Computed values

SrGe2P2 (R-3m) (-0.75% uniaxial strain along [0001]) was studied in r2SCAN+rVV10, where its length of lattice vector a equals 3.882 angstrom, its unit-cell edge length c equals 24.96 angstrom, its density equals 4.508 g/cm3, its ⟨dNN⟩ equals 2.617 angstrom, its minimum distance from Ge to its nearest neighbors equals 2.515 angstrom and its longest Ge–neighbour distance in the first coordination sphere equals 2.515 angstrom.